DFT results

1. Mg-doped AlSb (F-43m, 2.7×10²⁰ cm⁻³, 1.56% of Al sites substituted), periodic array of neutral dopants, at the undoped r2SCAN+rVV10 lattice, no spin-orbit coupling: TASK on r2SCAN geometries (remark: the same calculation in HSE06 missed its lab check) computed ΔEg (undoped host, same hole density, jellium background) 0.010 eV, hole effective mass from the plasma frequency (undoped host in jellium, same p) 0.395 m0, unscreened intraband plasma energy ħω_p of the undoped host cell charged with an equal number of holes in jellium 0.967 eV
2. fluorinated monoclinic HfO2(001), with 7.6 bridging F per nm², then modified (added HF: 0.9 per nm²), recoil ejection of F from the surface, kick along the outward normal to the F atom, which has 1 F-Hf bond to the surface and is outermost, 1.06 nm² cell at 0 K: HSE06 on r2SCAN geometries (remark: not checked against measurements) vertical dissociation energy for removing a neutral fluorine atom at fixed geometry 7.04 eV
3. *Si3H8 + *Cl → *SiH3SiH2SiH2 + *HCl on NiSi(010) (Ni/Si-terminated, cell axes b < a < c): harmonic transition-state theory on optB88-vdW//rev-vdW-DF2 (remark: the same calculation in rev-vdW-DF2 missed its lab check on barriers; an adsorbate has partly split) 300 °C reverse rate constant per site at unit coverages, log10(k/s⁻¹) 6.4
4. cubic Dy2 O3 (Ia-3, no. 206), point defect Fe_i, with the pure elements as reservoirs: hybrid DFT (HSE06) (remark: a lower state may be missing; a hybrid suits this metal reservoir poorly; the guest's 4f shell is frozen; not checked against measurements) charge-state -1 formation energy (EF at the VB maximum) 9.64 eV
5. O_i in a-In-Ga-O (In:Ga = 1:1), at a site where it rests at charge 0 as a peroxide ion, with O bonded to Ga at 1.89 Å, In at 2.21 Å, and O bonded to In at 2.15 Å, Ga at 2.27 Å, In at 2.37 Å, Fermi level at the conduction band minimum, against ½O2: hybrid DFT (HSE06) (remark: a learned potential made the glass; not checked against measurements, and a related check on crystals missed; a single hole may be bound too weakly; one site in one model) formation energy of the defect in the -1 charge state 0.25 eV
6. a-In–Ga–Zn–O with cation ratio In:Ga:Zn = 5:1:6, Zn atom (bonded to 3 O and 1 H; to 4 O without the defect; 1.72 Å from the defect) at an O vacancy with one H 3.2 Å away (charge -1; as H on metal; the missing O was bonded to 1 In, 1 Ga and 1 Zn; the metals nearest to the vacant site are In at 1.7 Å, In at 2.0 Å, In at 2.3 Å, Zn at 2.3 Å and Zn at 3.7 Å): DFT (r2SCAN) (remark: such values missed their lab check; a learned potential made the glass; the structure isn't a minimum in HSE06; metals trap two of the electrons, and in HSE06 such forms are almost never as stable as charge +1) electric quadrupole interaction constant C_Q(⁶⁷Zn) 33.5 MHz, η (EFG) 0.24
7. the reaction Ru(C6H6)(tmm)* → Ru(CH2C(CH)CH2)(C6H6)* + H* on Ru(0001) precovered with 10.1 H per nm², 1.59 nm² cell, tmm: trimethylenemethane: RPBE//rev-vdW-DF2 (remark: the search may have missed a lower arrangement of the layer) transition-state energy relative to that on the clean surface, both referenced to the gas phase 0.24 eV
8. OH-terminated a-Al2O3, reconstructed, then dosed with HF at 7.2 nm⁻², recoil ejection of AlF2 from the surface, kick along the outward normal to the group AlF2 as a whole, which has 1 Al-O and 2 Al-F bonds to the surface and whose Al lies 1.99 Å below the highest atom, 1.11 nm² cell at 0 K: r2SCAN molecular dynamics (remark: not checked against measurements; it probably comes clear as an ion, and the cost of making it neutral is counted; may be off, as the trajectory didn't conserve energy well; a learned potential made the glass; the threshold for a recoil of one of its atoms alone could be quite different) minimum recoil energy for the Al to leave as AlF3 11.0 eV
9. gas-phase protolysis ScCp2Cl + CH3OH → Sc(CH3O)CpCl + CpH: ωB97X-D3(BJ) 298 K reaction entropy at 1 bar 22.4 J/(mol K), ZPE correction to ΔH_rxn -4.8 kJ/mol
10. wurtzite ZnO doped with Hf (4.17% of cation sites), charge-compensated by cation vacancies (4.17% of cation sites), stress-free, one quasi-random Zn44Hf2O48 cell, uniform polarization reversal through the layered hexagonal structure: r2SCAN+rVV10 (remark: this method missed its lab check; real films switch at far lower fields) intrinsic coercive field from max. dE/dP along the path, forward switching 11.2 MV/cm, intrinsic coercive field for backward switching, from the steepest slope of the energy path 10.4 MV/cm
11. SiO2/GaN(1-100), Ga atom (bonded to 3 N at 1.87 to 1.89 Å; 0.0 Å from the defect's centre; 1.0 Å into the GaN from the interface) at a Ga dangling bond (backed by three N) (charge +1; 1.0 Å into the GaN from the interface) in a stack: hybrid DFT (HSE06) (remark: one small model of the interface) IAO-derived net atomic charge q(Ga) in the ground state 0.97 e
12. cubic ordered In0.75Al0.25As (P-43m, no. 215), point defect Ir_Al, an ordered alloy: DD-RSH-CAM (remark: a charge may not be stable) highest thermodynamically stable charge state 2 e
13. hexagonal La2O3 (P-3m1, no. 164), (Y_La–Ge_La) defect complex, charge 0, spin 1/2, about Cs symmetry, nucleus: O with 1 Ge at 1.93 Å and 3 La at 2.51 to 2.53 Å, 1.93 Å from the atom with the most spin, mean of 2 alike: hybrid DFT (HSE06) (remark: this charge is never the stable one) isotropic ¹⁷O hyperfine constant A_iso -102 MHz, uniaxial hyperfine constant b of the oxygen-17 nucleus (A∥ = a + 2b) -19.8 MHz, e²qQ/h for ¹⁷O -4.60 MHz, quadrupole asymmetry parameter 0.09, N↑ − N↓ in the atom's Voronoi cell 0.137 electrons, PAW-sphere s spin population of the atom 0.012 electrons
14. HfZrO4 (Pc), C on O's site next to La on Zr's site, polar orthorhombic phase, Hf and Zr in alternate (001) planes, charge 0, spin 1/2, on the O site with 1 Hf and 2 Zr at a mean 2.11 Å, about C1 symmetry, nucleus: O with 1 C at 1.44 Å, 2 Hf at 2.28 to 2.37 Å and 2 Zr at 2.37 to 2.38 Å, 1.44 Å from the atom with the most spin: PBEsol on HSE06 geometries isotropic ¹⁷O hyperfine constant A_iso -3.62 MHz, uniaxial hyperfine constant b of the oxygen-17 nucleus (A∥ = a + 2b) -15.0 MHz, e²qQ/h for ¹⁷O -6.38 MHz, N↑ − N↓ in the atom's Voronoi cell 0.096 electrons
15. gallium zinc oxide (amorphous, 2 Ga per 1 Zn), O atom (bonded to 2 Ga; 2.51 Å from the defect) at interstitial H (charge -1; as H on metal; nearest metals Ga at 1.6 Å, Ga at 2.5 Å, Ga at 2.9 Å, Ga at 3.0 Å and Ga at 3.2 Å): HSE06 on r2SCAN geometries (remark: such values missed their lab check; a learned potential made the glass; usually not the lowest form at this charge) ¹⁷O quadrupolar coupling constant C_Q -5.60 MHz
16. Al1 N1, (V_Al–Y_Al) defect complex, charge -1, spin 1, about Cs symmetry, nucleus: N with 3 Al at 1.86 to 1.88 Å, with the most spin, mean of 2 alike: DD-PBE0 on HSE06 geometries ¹⁴N isotropic hyperfine coupling constant 15.3 MHz, ¹⁴N anisotropic hyperfine constant b (A∥ = a + 2b) 17.5 MHz, ¹⁴N quadrupole coupling constant e²qQ/h 5.03 MHz, N↑ − N↓ in the atom's Voronoi cell 0.766 electrons
17. zinc-blende GaAs (F-43m), interstitial Fe, charge +1, spin 3/2, about C3v symmetry, nucleus: Ga with 4 As at 2.45 to 2.47 Å, 4.75 Å from the atom with the most spin, mean of 3 alike: r2SCAN on HSE06 geometries N↑ − N↓ in the atom's Voronoi cell 0.007 electrons
18. amorphous ZrSiO4, reaction Si-O + H2 → Si-H + H-O of one molecule with one Si-O bond, at one 1.61 Å bond picked for a low transition state, with the attacked Si bonded to 4 O, and the leaving O to 1 Si and 1 Zr at an angle of 126° to the bond: r2SCAN+rVV10 (remark: a learned potential made the glass) zero-point energy correction to the pre-reaction complex energy (relative to the free gas and the empty glass) 0.09 eV
19. H-terminated 4H-SiC(0001) (one H per top Si) with 12.2 H per nm² replaced by I, reaction H(surface) + HI(g) → I(surface) + H2(g), 0.98 nm² cell: rev-vdW-DF2//r2SCAN+rVV10 (remark: r2SCAN+rVV10 missed its lab check on metals; a rebuilt layer, which a real surface needn't reach; on the hexagonally stacked one of this polytype's two terraces) ΔEr averaged over coverage from 0 to this value 0.66 eV, average ΔE of reaction over the coverage range from 9.2 per nm² to the present coverage 2.17 eV
20. solid Fe(C7H8BO2)(C5H5) (C7H8BO2 has SMILES c1cc[c-](B2OCCO2)c1), molecular crystal, space group P212121, 4 formula units per primitive cell: rev-vdW-DF2 mean Fe-C bond length 2.037 Å, closest approach of boron and hydrogen atoms in different molecules 2.82 Å, closest approach of carbon and hydrogen atoms in different molecules 2.69 Å, closest intermolecular H···H contact 2.13 Å, closest approach of iron and carbon atoms in different molecules 4.31 Å
21. glassy As2Se3, reaction Se-Se + H2O → Se-OH + H-Se of one molecule with one Se-Se bond, at one 2.31 Å bond picked as typical, with the attacked Se bonded to 1 Se and 1 As, and the leaving Se to 1 Se and 1 As at an angle of 103° to the bond: transition-state theory on r2SCAN+rVV10 (remark: not checked against measurements; a learned potential made the glass; other bonds change too; may be several orders of magnitude too high; no tunnelling or back reaction) log10(k/s⁻¹) at 25 °C, with the molecule already next to the bond -17.4, log10 of the rate in s⁻¹, normalized per bond, at the equilibrium gas loading for 1 bar and 25 °C -17.5
22. aqueous cleavage of the Ti-N bond of Ti(NH2)3-NHTi(NH2)3 (a cluster model of a nitrogen-rich nitride of Ti) by HO2⁻ (keeping its O-O bond), 3 further explicit waters, etchant at 1 mol/L, a path on which the metal first binds the new group: r2SCAN-D4/SMD//B3LYP-D4 (remark: this method missed its lab check; in ωB97M-V/SMD it lies below a neighboring minimum, so is no barrier from that side; includes the metal's uptake of water; the metal may hold too few waters; forms with a further bridge, which can be much lower, were left out) TS2 free energy referenced to the free reactants (H-transfer step, T = 25 °C) -318.5 kJ/mol
23. a-InGaZnO4 obtained at a quenching rate of 270 K ps⁻¹, mean spectrum of 8 random O atoms, defect-free, quenched sample 7, 1 eV broadening, energy scale calibrated to ZnO's measured peak: r2SCAN with a full core hole (remark: not checked against measurements; a learned potential made the glass) O K-edge XANES peak cross-section (only peak) 0.95 Mb
24. Mg1 O1, point defect Hf_Mg, charge +1, spin 1/2, about D4h symmetry, nucleus: O with 1 Hf at 2.08 Å and 5 Mg at 2.14 to 2.17 Å, 2.08 Å from the atom with the most spin, mean of 2 alike: hybrid DFT (HSE06) isotropic ¹⁷O hyperfine constant A_iso 1.60 MHz, uniaxial hyperfine constant b of the oxygen-17 nucleus (A∥ = a + 2b) -0.74 MHz, e²qQ/h for ¹⁷O 0.77 MHz, quadrupole asymmetry parameter 0.00, N↑ − N↓ in the atom's Voronoi cell 0.005 electrons, atomic p spin population ρp (PAW sphere) -0.007 electrons